First-principles data

[scalar-relativistic LDA] pair of neutral Ba and Lu atoms in vacuum, lowest electronic state found, head-on collision, by centre-of-mass energy (remark: not checked against measurements): apsis of the collision at 1000 eV = 0.744 angstrom, apsis of the collision at 3000 eV = 0.550 angstrom
[RPBE on r2SCAN+rVV10 geometries] Al(111)/w-Al0.67Sc0.33N(0001)/Al(111) capacitor in short circuit, 8 cation planes thick, ordered alloy with zigzag chains of the rarer cation, fcc Al strained to fit the film, abrupt single-domain model, with 1/3 N removed for each outermost cation at its top interface (remark: not checked against measurements; an electrode reconstructed): ferroelectric modulation of the two-interface mean electron barrier (P↑ minus P↓) = -0.23 eV, energy of the up-polarized state relative to the down-polarized state = 0.34 J/m2
[HSE06 (partly with r2SCAN force constants) + T-matrix and Boltzmann transport] β-trisilicon tetranitride, Se_N, 2c (on the threefold axis) N site, charge +1, no free-carrier scattering, 1e20 defects/cm³, averaged over directions (remark: the same calculation in r2SCAN missed its lab check on dopants that give free carriers; the defect's scattering is probably a little low; this method makes the pure crystal's conductivity far too high): thermal resistivity increment ΔW (300 K) = 6.7 m K/kW
[r2SCAN] a-In–Ga–Zn–O with cation ratio In:Ga:Zn = 5:1:6, Zn atom (bonded to 5 O; 3.49 Å from the defect) at an O vacancy holding one H (charge +1; as H on metal; the missing O was bonded to 1 In, 1 Ga and 2 Zn; nearest metals Zn at 1.9 Å, In at 2.0 Å, Ga at 2.9 Å, Zn at 3.5 Å and Zn at 3.6 Å) (remark: not checked against measurements; a learned potential made the glass; includes a lasting rearrangement of the glass; without the cell's charged background, about 0.2 eV higher per unit of positive charge; with the core hole its sign may differ): initial-state zinc 1s core-electron binding energy minus its mean value in the film without defects = 0.03 eV, initial-state zinc 1s core-electron binding energy minus that of the same atom without the defect = 0.07 eV
[RPBE//r2SCAN+rVV10] clean Ge(100)-p(2×2) with buckled dimers, etch step CH3Cl(g) → CH3 (on 1 Ge) + Cl (on 1 Ge) (CH3Cl breaking its C-Cl bond), 1.28 nm² cell (remark: not checked against measurements): initial-state adsorption energy E_ads (negative values indicate binding) = 0.12 eV, energy change from the separated reactants to the product = -1.58 eV
[ωB97X-D3(BJ)] gaseous WCl5(NHMe)⁺, doublet, cation of: pentachloro(methylamido)tungsten (remark: the ion is at best metastable): zero-point energy = 1.655 eV
[LDA] antipolar orthorhombic Pbca HfO2 with a cerium cation fraction of 6.25%, clamped to the polar phase's (001) plane at -1% biaxial strain, in its own lowest orientation, one quasi-random Hf30Ce2O64 cell (remark: not checked against measurements): calculated band gap E_g (counting any defect levels) = 2.4 eV
[r2SCAN+rVV10] polar orthorhombic (Pca21) Hf0.5Zr0.5O2 with Ga on 6.25% of the cation sites and compensating vacancies on 1.56% of the O sites, (111) film at +2% biaxial strain, one quasi-random Hf15Zr15Ga2O63 cell (remark: not checked against measurements): mean strain-clamped static permittivity, electronic plus ionic = 26.6, static dielectric constant normal to the film at fixed strain = 27.0, direction-averaged optical permittivity = 4.82, static dielectric constant along the long a axis at fixed strain = 20.7, static dielectric tensor component ε_22 at constant strain = 28.2, ε_33^S (static, polar axis c) = 30.8
[DD-RSH-CAM] hafnium zirconate (P-1), La_Zr, an ordered alloy: d_NN(La–O) at q = +1 = 2.23 angstrom, displacement of La from the lattice site in charge state +1 = 0.21 angstrom, d_NN(La–O) at q = -1 = 2.24 angstrom, displacement of La from the lattice site in charge state -1 = 0.11 angstrom
[HISS + transition-state theory with r2SCAN prefactors] an O vacancy in amorphous In-Ga-Zn oxide (In:Ga:Zn = 5:1:3), mean over samples (remark: a learned potential made the glass; not checked against measurements): activation energy E_a for diffusion of the defect with charge +2 between 100 and 400 °C = 1.50 eV
[r2SCAN+rVV10//rev-vdW-DF2] elementary step SiH2CH2CHCH2* → SiHCH2CHCH2* + H* at the Co/Si-terminated (110) surface of CoSi2 (remark: the same calculation in rev-vdW-DF2 missed its lab check): forward activation barrier from the adsorbed reactant = 0.20 eV
[harmonic transition-state theory on rev-vdW-DF2] dissociation of Ta((CH3)3CNH2)(NH2)* into Ta(NH2)* and (CH3)3CNH2* on N-terminated ε-TaN(10-11) (remark: this method missed its lab check on barriers): log10 of the forward rate coefficient in s⁻¹ at 200 °C = 1.2, log10 of the forward rate coefficient in s⁻¹ at 300 °C = 3.3, log10 of the forward rate coefficient in s⁻¹ at 400 °C = 4.8, log10 of the reverse rate constant in s⁻¹ at 300 °C, per site at unit coverages = 1.4
[r2SCAN on r2SCAN+rVV10 geometries] hydroxylated monoclinic HfO2 (-111) facet with 2.3 terminal OH and 2.3 μ-OH groups per nm², reacted acetylacetone (enol) (split into C5H7O2 (on Hf) and H (on O)), coverage 0.76 per nm² (remark: other products may be lower): ΔE_vac (adsorbate-covered minus adsorbate-free surface) = -0.74 eV
[RPBE] Mo(110)-supported Cu4 cluster, unreacted with the surface (remark: the same calculation in r2SCAN+rVV10 missed its lab check): energy of the heaped or upright form less the flat-lying form = 1.03 eV
[r2SCAN+rVV10] otherwise H-covered diamond(111), reaction CH3* → CH2* + H* (decomposition of an adsorbed fragment; the group's H moves to a surface C atom that is two bonds from its site) at two neighbouring top atoms (C-CH3 and bare C), 0.88 nm² cell (remark: not checked against measurements): reaction energy = 0.04 eV
[ωB97M-V//ωB97X-D3(BJ)] gas-phase dissociation IrCp(PH3)⁺ → Ir(PH3) + Cp⁺ (remark: not checked against measurements): ΔE of dissociation at 0 K = 5.40 eV
[TASK on r2SCAN+rVV10 geometries] a shorted capacitor of polar (Pca21) Hf0.5Zr0.5O2 (001) between Ti-ended TiN(111) electrodes, 8 cation planes thick, ordered alloy, rock-salt TiN strained to fit the film, abrupt single-domain model, polarization counted from cubic fluorite, with 1/2 F added for each outermost cation at its top interface, at the bottom electrode (remark: the same calculation in r2SCAN+rVV10 missed its lab check; sensitive to spin; includes any change in the interface's bonding): ΔΦ_B for electrons (P away from electrode − P toward electrode) = 0.56 eV
[r2SCAN] low-density amorphous structure of InGaZnO4 at 5.24 grams per cubic centimetre, In atom (bonded to 5 O at 2.07 to 2.25 Å), defect-free, quenched sample 6 (remark: such values missed their lab check, which had only other elements; a learned potential made the glass): C_Q(¹¹⁵In) = -298 MHz, asymmetry parameter η of the electric field gradient tensor = 0.59
[rev-vdW-DF2] Si3H8/CoSi(100) with mixed Co/Si termination (remark: an adsorbate has partly split; some starts fell apart, so it may be short-lived): shortest Si–Co bond length between adsorbate and surface = 2.26 angstrom, shortest H–Co bond length between adsorbate and surface = 1.52 angstrom, shortest bond between an Si atom of the adsorbate and an Si atom of the surface = 2.41 angstrom, longest Si–H bond in the adsorbed species = 1.88 angstrom, longest intra-adsorbate Si-Si bond length = 2.77 angstrom
[ωB97M-V/SMD//B3LYP-D4] breaking of the Al-O bond in [Al(OH)3-OSi(OH)3]⁻ (a model cluster for aluminum silicate) by HCl in aqueous solution, 3 further explicit waters, etchant at 1 mol/L, its parts already together, a path on which the metal first binds the new group (remark: this method missed its lab check; the change with temperature is unreliable; the metal has fewer neighbors than in many solids, so may react far more easily than its film; the metal may hold too few waters; ωB97M-V's barriers on metals are below measured ones; forms with a further bridge, which can be much lower, were left out): maximum Gibbs energy rise from the reactants or any minimum to a later transition state at 80 °C = 53.2 kJ/mol, log10(k_Eyring/s⁻¹) per bond at 80 °C with 1 mol/L pre-associated etchant = 5.0
[HSE06 at r2SCAN's lattice] α-quartz silicon(IV) oxide (P3_221), (Mg_Si–C_Si) defect complex, charge -2, C1 symmetry, local vibrational mode: the 2nd highest of 4, mostly of atoms other than the defect's C, in a phonon gap (remark: its lab check passed, but had no case like this): harm. freq. = 994 cm-1
[r2SCAN+rVV10 with PBEsol's Born charges and ε∞] perovskite LaScO3, (110) film at +2% biaxial strain, space group Pnma, pseudocubic axes a ≤ b, single domain at 0 K and fixed strain (remark: not checked against measurements): orientationally averaged static dielectric constant = 31.4, out-of-plane static dielectric constant = 31.1, static dielectric constant along a = 30.1, ε_b(0) = 30.1, static relative permittivity along the c axis = 34.1
[r2SCAN + Boltzmann transport with a constant relaxation time] skutterudite BaRu4Sb12, r2SCAN structure (remark: this method missed its lab check on Hall coefficients for a constant mean free path; the mean Hall coefficient's sign depends on the scattering that is assumed): initial slope dρ_H/dB of the ordinary Hall resistivity at 295 K (negative if electron-like) = -2.01 ×10⁻¹⁰ m³/C
[r2SCAN-D4//ωB97X-D3(BJ)] electron-induced dipolar dissociation of gaseous Mg(OAc)2 into Mg(OAc)⁺ and OAc⁻ (remark: not checked against measurements): thermodynamic threshold energy at 0 K = 9.09 eV
[HSE06] rock-salt magnesium monoxide, Au_Mg, in its lowest form at each charge (remark: the spin is unsure; the supercell may bias an open shell's anisotropy; not checked against measurements): formation energy change ΔE_form at the VBM for defect charge +1 and a -1.5% hydrostatic change in cell volume = 119 meV, formation energy change ΔE_form at the VBM for defect charge +1 and a +1.5% hydrostatic change in cell volume = -114 meV, formation energy relative to the unstrained crystal at -2% biaxial strain in the (001) plane, most stable orientation, defect charge +1, Fermi energy at the valence band edge = 291 meV, formation energy relative to the unstrained crystal at +2% biaxial strain in the (001) plane, most stable orientation, defect charge +1, Fermi energy at the valence band edge = -157 meV, E_form(ε = -1%) − E_form(ε = 0), uniaxial σ ∥ [110], q = +1, E_F = E_V, lowest-energy orientation = 84 meV, E_form(ε = +1%) − E_form(ε = 0), uniaxial σ ∥ [110], q = +1, E_F = E_V, lowest-energy orientation = -4 meV
[ωB97M-V//ωB97X-D3(BJ)] gaseous Pd(PF3), name: (trifluorophosphine)palladium: energy change on structural relaxation of the cation after vertical ionization = -0.37 eV, energy of the optimised anion relative to the vertically formed anion = -0.09 eV
[LAK + Landauer transport] the Σ79 (10 7 3)[-111] symmetric tilt grain boundary in fcc Cu (remark: the same calculation in r2SCAN missed its lab check): area-normalized resistance = 0.149 fΩ m², average electron reflection coefficient = 14.6 %, areal Landauer conductance = 0.9799 ×10¹⁵ S/m²
[ωB97X-D3(BJ)] gaseous Ta(SiCl3)Cl4⁻, doublet, rearranged, anion of: tetrachloro(trichlorosilyl)tantalum: zero-point energy = 0.286 eV
[rev-vdW-DF2] substitutional Mg on the Rh site 3.3 Å below the Si-terminated (011) surface of MnP-type RhSi, axes b < a < c: Mg z-coordinate relative to the top atoms of the clean slab (positive towards vacuum) = -3.11 angstrom, Mg displacement from the ideal lattice site = 0.24 angstrom, nearest-neighbor Mg–Si distance = 2.56 angstrom, nearest-neighbor Mg–Rh distance = 2.72 angstrom, partial charge on Mg from Bader analysis = 1.52 e, maximal displacement magnitude among host atoms = 0.28 angstrom
[DLPNO-CCSD(T)/CBS//B3LYP-D4 plus ωB97M-V/SMD solvation] reaction in water with reactants H3PO4 and SiH(OSiH3)3 and products Si(OSiH3)3(OP(O)(OH)2) and H2, undissociated molecules at 1 mol/L in pure water, no explicit solvent (remark: checked against only a few measurements): Gibbs free energy change for the reaction at 25 °C = -77.9 kJ/mol
[PBE0-D3(BJ)] the gas-phase reaction AlCl(NMe2)2 → AlCl(NMe2) + NMe2: interatomic distance from aluminum to the nitrogen atom of the leaving ligand in the reactant = 1.766 angstrom, Wiberg-Mayer bond order to the leaving group (total) = 0.88, relaxed stretching force constant of the bond being broken = 395 N/m, atoms-in-molecules (AIM) charge on the leaving ligand in the reactant = -0.79 e, ΔE_elec for dissociation into unrelaxed fragments = 375 kJ/mol
[r2SCAN+rVV10+SOC] single Cl adatom on a freestanding 1T-ZrSe2 monolayer (remark: such values missed their lab check): (+1/−1) charge transition level above the VBM = -0.04 eV, (+1/−1) charge transition level below the CBM = 0.73 eV, (+1/-1) charge transition level relative to the vacuum level = -5.88 eV